DFT results

formula, symmetry, system, method, remark, result
the reaction RhCl* → Rh* + Cl* on Rh(211), -, -, optB88-vdW//rev-vdW-DF2, this method puts whole depositions too far uphill, reaction energy (each species adsorbed separately) -0.06 eV
aqueous-phase hydrolysis of the Si-N linkage by water in the Si(NH2)3-NHBH2 cluster representing SiBN, -, "3 further explicit waters, in pure water, associative path", DLPNO-CCSD(T)/CBS//B3LYP-D4 plus ωB97M-V/SMD solvation, this method missed its lab check, "Gibbs energy of the reactant complex relative to the separated reactants (25 °C) 15.9 kJ/mol; Gibbs energy of the first transition state relative to the separated reactants (Si-O forms, 25 °C) 87.1 kJ/mol; Gibbs energy of the first intermediate relative to the separated reactants (adduct, 25 °C) -9.5 kJ/mol; Gibbs energy of the second transition state relative to the separated reactants (Si-O forms and H transfer, 25 °C) 80.5 kJ/mol; Gibbs energy of the second intermediate relative to the separated reactants (adduct, 25 °C) -8.3 kJ/mol; Gibbs energy of the third transition state relative to the separated reactants (Si-N breaks and H transfer, 25 °C) 73.2 kJ/mol"
amorphous InGaZnO4, -, "O atom (neighbours Ga at 1.86 Å (which has 4 O), Ga at 1.88 Å (4 O), In at 2.20 Å (5 O); 2.41 Å from the defect) at an O vacancy (charge +2; the missing O was bonded to 2 Ga and 1 Zn; nearest metals Ga at 1.6 Å, Zn at 1.9 Å, Zn at 2.5 Å, Ga at 2.8 Å and Zn at 3.1 Å), 1 eV broadening, energy scale calibrated to ZnO's measured peak", LAK with a full core hole on r2SCAN geometries, not checked against measurements; a learned potential made the glass; includes a lasting rearrangement of the glass, peak cross-section of the O K-edge absorption (1st of 4 peaks) 0.97 Mb; peak cross-section of the O K-edge absorption (2nd of 4 peaks) 0.98 Mb; peak cross-section of the O K-edge absorption (3rd of 4 peaks) 0.43 Mb; peak cross-section of the O K-edge absorption (4th of 4 peaks) 0.40 Mb
CoSi, No. 198, "substrate-free layer, 0.51 nm thick, parallel to the (111) plane, 8 atomic layers, unlike faces with the top one Co-terminated and cut 0.71 Å above the next Si layer, 300 K, current along [10-1]", RPBE on rescaled r2SCAN geometries, not checked against measurements; a lower magnetic state may have been missed; functionals differ widely on its moments, ballistic conductance per width 2.09 G₀/nm; ballistic conductance per cross-sectional area 0.314 ×10¹⁵ S/m²; ratio to the bulk's ballistic conductance per area 4.17; ratio to the bulk's conductivity (at the same constant relaxation time) 3.87; share of the ballistic conductance in the majority spin channel 51 %
second transition state in the aqueous cleavage of the Si-Cl bond of SiCl2(OH)-Cl by acid hydrolysis with H3O⁺, -, "3 further explicit waters, etchant at 1 mol/L, associative path; at this point: H transfer", B3LYP-D4/C-PCM, -, Si-Cl distance (bond to the leaving group) 2.109 Å; magnitude of the imaginary frequency 451 cm-1
C adatom on Ru(0001) precovered with 11.8 O atoms per nm², -, 1.02 nm² cell, RPBE//rev-vdW-DF2, the same calculation in rev-vdW-DF2 missed its lab check on clean surfaces, formation energy (against CH4(g) and H2(g)) 3.00 eV; change in adsorption energy from the clean surface (positive if weaker) 1.54 eV
(111) surface of silicon with one H atop every top-layer Si atom, -, "etch step (*Si)3SiH + F2(g) → (*Si)3SiF + HF(g) (F2 replacing H), 1.15 nm² cell", ωB97M-V//r2SCAN+rVV10 with a CCSD(T) cluster correction, r2SCAN+rVV10 missed its lab check on barriers; a lower path may exist; no saddle was found, "overall barrier (largest rise from any state to a later one, desorption included) 0.11 eV"
"asymmetric 45.0° tilt grain boundary about [110], (-2 2 7)/(-5 5 3) in bcc Mo", -, -, r2SCAN meta-GGA, not checked against measurements, grain boundary energy 2.25 J/m²
amorphous indium zinc oxide with an atomic In:Zn ratio of 2:1, -, "10 non-hydroxyl O atoms (those within 4 Å of the defect) at interstitial H (charge -1; as a hydroxyl; nearest metals In at 2.5 Å, Zn at 2.6 Å, In at 2.7 Å, In at 2.9 Å and In at 2.9 Å)", r2SCAN meta-GGA, "not checked against measurements; a learned potential made the glass; it may ionize in a larger cell; metals trap two of the electrons, and in HSE06 such forms are almost never as stable as charge +1; includes a lasting rearrangement of the glass; without the cell's charged background, about 0.2 eV higher per unit of positive charge", mean initial-state O 1s binding-energy shift (relative to the same atoms without the defect) -0.18 eV
OH on rutile TiO2(110) with a chlorinated surface of 2.6 terminal and 2.6 bridging Cl per nm², -, "coverage 0.87 per nm², intact", r2SCAN+rVV10, a bond of the surface opens, "shortest bond from adsorbate O to surface Ti 1.96 Å; shortest hydrogen bond (O-H···Cl, from the adsorbate's H to the acceptor) 2.32 Å; largest change in O-H bond length on adsorption 0.003 Å"
Nb, Im-3m, "H migration by the interstitial mechanism, at the highest saddle for diffusion in three dimensions, H next to 5 Nb", r2SCAN meta-GGA, -, Bader charge of H -0.66 e; Bader volume of H 4.5 Å³
HfO2, No. 29, "H interstitial paired with a Hf vacancy, charge -3, C1 symmetry, local vibrational mode: the 2nd highest of 2, a bend or wag of H across its bond to O", r2SCAN meta-GGA, -, share of the mode's kinetic energy (on the defect's H) 0.82; share of the mode's kinetic energy (on an O 0.97 Å from the defect's H) 0.13
isolated neutral C–Bi diatomic system, -, "lowest electronic state found, the interaction energy over the bare nuclei's repulsion", scalar-relativistic r2SCAN, "not checked against measurements; lacks spin-orbit coupling, which matters here", screening function (0.8 Å apart) 0.0190; screening function (0.9 Å apart) 0.0134; screening function (1 Å apart) 0.00942; screening function (1.1 Å apart) 0.00651; screening function (1.2 Å apart) 0.00434; screening function (1.3 Å apart) 0.00270
gaseous BMe3(NCMe)⁺, -, "doublet, cation of: (acetonitrile)trimethylboron", ωB97X-D3(BJ), -, largest C-B-N angle 112 degrees
wurtzite-structure GaN with 16.7% of its cation sites occupied by Yb, -, "stress-free, one quasi-random Ga40Yb8N48 cell", r2SCAN meta-GGA, not checked against measurements, lattice constant a 3.278 Å; lattice constant c 5.245 Å
reactant adduct in the vapor-phase protolysis step BCl3 + CH3OH → BCl2OCH3 + HCl, -, singlet, ωB97X-D3(BJ), -, H-Cl distance (bond that the reaction forms) 2.60 Å; H-Cl Mayer bond order (bond that the reaction forms) 0.02